Computed values

Crystal & Symmetry & Case & Functional & Remark & Result \\
\hline
CoAl$_{3}$ & Pm$\bar{3}$m, no. 221 & +3% [111] uniaxial strain, lateral dimensions fixed & CHGNet 0.3.0 (machine-learned potential) & - & E(ε) − E(0) 6.139 meV atom⁻¹; uniaxial stress (tension positive) 4.209 GPa \\
Cu2InAlO4 & P-3m1 & -1.5% uniaxial strain along [0001] & GGA-PBE & - & E(ε) − E(0) 2.937 meV atom⁻¹; uniaxial stress (tension positive) -5.050 GPa \\
1T-HfS$_{2}$ & - & -1% isotropic strain within the (0001) plane & PET-OMat-S+D3(BJ) (machine-learned potential) & - & E(ε) − E(0) 2.357 meV atom⁻¹; average in-plane stress (tensile positive) -1.834 GPa \\
SnSi2CGe2 & Imm2 & +2.4% biaxial strain in the (010) plane & PET-OMAD-S (machine-learned potential) & - & E(ε) − E(0) 12.20 meV atom⁻¹; average in-plane stress (tensile positive) 4.242 GPa \\
delta3-MoN & - & ε_[0001] = +2%, uniaxial & GGA-PBE & doubtful & E(ε) − E(0) 7.193 meV atom⁻¹ \\
ordered Cd$_{0.2}$Hg$_{0.4}$Zn$_{0.4}$S & Imm2, no. 44 & -0.75% isotropic strain within the (010) plane & PET-MAD-S 1.6 (machine-learned potential) & - & E(ε) − E(0) 0.747 meV atom⁻¹; average in-plane stress (tensile positive) -0.696 GPa \\
CdZn$_{2}$O$_{3}$ & Imm2, no. 44 & under biaxial strain of +1.5% in the (001) plane, other dimensions fixed & r2SCAN meta-GGA & - & E(ε) − E(0) 4.945 meV atom⁻¹; average in-plane stress (tensile positive) 3.907 GPa \\
ordered Al$_{0.125}$In$_{0.125}$Ga$_{0.75}$Sb & F$\bar{4}$3m, no. 216 & +2% isotropic strain within the (110) plane & PET-OMat-S (machine-learned potential) & - & E(ε) − E(0) 6.909 meV atom⁻¹; average in-plane stress (tensile positive) 1.756 GPa \\
ZrTiSe4 & - & sheet, -1.6% biaxial strain in its plane & GGA-PBE & - & E(ε) − E(0) 4.856 meV atom⁻¹; mean in-plane stress (σ$_{xx}$ + σ$_{yy}$)/2 (negative in compression) -1.312 N/m \\
Ag$_{3}$Au$_{5}$ & I4/mmm, no. 139 & +2% isotropic strain within the (110) plane & GGA-PBEsol & - & E(ε) − E(0) 3.392 meV atom⁻¹; average in-plane stress (tensile positive) 1.594 GPa \\
ordered Sn$_{0.125}$Si$_{0.875}$C & P3m1, no. 156 & -1.2% isotropic strain within the (0001) plane & PET-MAD-S 1.6 (machine-learned potential) & - & E(ε) − E(0) 5.139 meV atom⁻¹; average in-plane stress (tensile positive) -6.338 GPa \\
ordered CdS$_{0.25}$Se$_{0.5}$Te$_{0.25}$ & P3m1, no. 156 & +1% isotropic strain within the (0001) plane & r2SCAN meta-GGA & - & E(ε) − E(0) 1.174 meV atom⁻¹; average in-plane stress (tensile positive) 0.781 GPa \\
half-Heusler TiPtGe & F$\bar{4}$3m, no. 216 & +0.5% isotropic strain within the (111) plane & GGA-PBE & - & E(ε) − E(0) 0.789 meV atom⁻¹; average in-plane stress (tensile positive) 1.391 GPa \\
PbSnSSe & R3m, no. 160 & +1.6% isotropic strain within the (0001) plane & DFT-LDA & - & E(ε) − E(0) 3.401 meV atom⁻¹; average in-plane stress (tensile positive) 1.302 GPa \\
InAl3O6 & R3 & +2% biaxial strain in the (0001) plane, other dimensions held & GGA-PBEsol & - & E(ε) − E(0) 12.22 meV atom⁻¹; average in-plane stress (tensile positive) 10.39 GPa \\
PbTiCl$_{3}$I$_{3}$ & - & two-dimensional structure, biaxially strained in plane by -0.8% & PET-MAD-S 1.6 (machine-learned potential) & - & E(ε) − E(0) 0.331 meV atom⁻¹; mean in-plane stress (σ$_{xx}$ + σ$_{yy}$)/2 (negative in compression) -0.113 N/m \\
LiFeS$_{2}$O$_{8}$ & C2/m, no. 12 & -1.5% isotropic strain within the (100) plane & SevenNet-l3i5 (machine-learned potential) & - & E(ε) − E(0) 1.528 meV atom⁻¹; average in-plane stress (tensile positive) -1.398 GPa \\
Ca2Ni6P5 & I4/mmm & +3% uniaxial strain along [001], other dimensions held & MACE-MPA-0 (machine-learned potential) & - & E(ε) − E(0) 6.176 meV atom⁻¹; uniaxial stress (tension positive) 4.196 GPa \\
Sr2TiSnO6 & I4/m & +0.75% uniaxial strain along [001] & GGA-PBEsol & - & E(ε) − E(0) 0.492 meV atom⁻¹; uniaxial stress (tension positive) 1.816 GPa \\
In$_{3}$Sn$_{2}$ & Fmmm, no. 69 & +0.8% isotropic strain within the (001) plane & SevenNet-0 (machine-learned potential) & doubtful: it relaxed to a cell whose proportions differ from the given one's by over 8% & E(ε) − E(0) 0.166 meV atom⁻¹; average in-plane stress (tensile positive) 0.128 GPa \\
CsGeI$_{2}$Br & Pmmm, no. 47 & +1.6% isotropic strain within the (001) plane & SevenNet-0 (machine-learned potential) & - & E(ε) − E(0) 2.160 meV atom⁻¹; average in-plane stress (tensile positive) 0.520 GPa \\
GeSi$_{5}$ & Pm, no. 6 & shear strain of +3.6% between the [010] and [001] directions & GGA-PBEsol & - & E(ε) − E(0) 4.512 meV atom⁻¹; shear stress τ 1.956 GPa \\
ordered Sn$_{0.5}$Ge$_{0.25}$Si$_{0.25}$ & Pmm2, no. 25 & ε_[100] = -1.5%, uniaxial & SevenNet-0 (machine-learned potential) & doubtful: it relaxed to a cell whose proportions differ from the given one's by over 8% & E(ε) − E(0) 0.426 meV atom⁻¹; uniaxial stress (tension positive) -0.325 GPa \\
Pb2SSe & P4/mmm & +2.4% biaxial strain in the (110) plane & PBEsol+SOC & - & E(ε) − E(0) 13.57 meV atom⁻¹; average in-plane stress (tensile positive) 3.184 GPa \\